| formula | space group | case | theory | remark | result |
|---|---|---|---|---|---|
| Sc4HfNi5 | P4/mmm | - | HSE06 hybrid DFT | - | DOS near E_F (about ±0.2 eV) 0.545 states/eV per atom |
| Nb2Mo3S7Se3 | Cm | sheet, 2 layers | rVV10 | - | DOS near E_F (about ±0.2 eV) 0.305 states/eV per atom |
| Hf₂MnRh | - | thin film exposing the (110) face, about 9 Å thick | DFT-LDA | - | DOS near E_F (about ±0.2 eV) 0.889 states/eV per atom; spin polarization near the Fermi level -44.19 %; largest atomic spin magnetic moment 2.221 Bohr magnetons |
| Z phase (TaCrN) | - | - | TM | - | DOS near E_F (about ±0.2 eV) 0.360 states/eV per atom |
| tetragonal Ta₈Co (110) | I4/mmm | 13.5 Å film | HSE06 hybrid DFT | - | DOS near E_F (about ±0.2 eV) 0.672 states/eV per atom |
| orthorhombic ordered Hf₀.₂Ti₀.₈N (010) | Immm | 4.3 Å film | r2SCAN meta-GGA | - | DOS near E_F (about ±0.2 eV) 0.611 states/eV per atom |
| tetragonal VHfTaC₃ | I4mm | - | HSE06 hybrid DFT | - | DOS near E_F (about ±0.2 eV) 0.388 states/eV per atom |
| hexagonal FeAl₆Si₂ (101̄0) | P6̄2m | 5.8 Å film | PBEsol+SOC | - | DOS near E_F (about ±0.2 eV) 0.497 states/eV per atom; largest atomic spin magnetic moment 0.510 Bohr magnetons; largest absolute orbital contribution to an atom's magnetic moment 0.017 Bohr magnetons |
| hexagonal Co₃Zn (112̄0) | P6̄m2 | 3.8 Å film | r2SCAN+rVV10 | - | DOS near E_F (about ±0.2 eV) 0.617 states/eV per atom; spin polarization near the Fermi level -51.29 %; largest atomic spin magnetic moment 2.150 Bohr magnetons |
| tetragonal TaRhCoZn | I4̄m2 | - | HSE06 hybrid DFT | - | DOS near E_F (about ±0.2 eV) 0.262 states/eV per atom; Fermi-surface average of v_F 7.102 10⁵ m/s |
| orthorhombic NbNiGe (100) | Pnma | 6.2 Å film | GGA-PBEsol | - | DOS near E_F (about ±0.2 eV) 1.148 states/eV per atom |
| orthorhombic MgYRh (010) | Pnma | 8.1 Å film | GGA-PBEsol | doubtful | DOS near E_F (about ±0.2 eV) 0.570 states/eV per atom |